Simulation summary

crystal	space group	functional	enthalpy of formation [eV/atom]
CCl₂OS	P2₁/c	r2SCAN+D3(BJ)	-0.54